Simulation summary

With RPBE//rev-vdW-DF2, we obtain for the surface reaction Al(CH3)3_ads → Al(CH3)2_ads + CH3_ads on Ru(10-15) with an Al precoverage of 5.9 × 10¹⁴ atoms/cm² (in-plane cell area 1.35 nm²) (remark: no saddle, as the path falls straight to the products; further bonds break past the saddle; the top lies below the separated reactants or products) an energy of the highest point on the proposed path relative to the gas-phase reactant of -0.59 eV. Calculations on the decomposition of SiH3N(CH3)2* to SiH2N(CH3)2* + H* over silicon-terminated CoSi2(111) with preadsorbed cobalt (5.4 atoms/nm²) (in-plane cell area 1.12 nm²) with RPBE//rev-vdW-DF2 (remark: no saddle was found on the path) yield an energy of the highest point on the proposed path relative to the gas-phase reactant of -1.69 eV.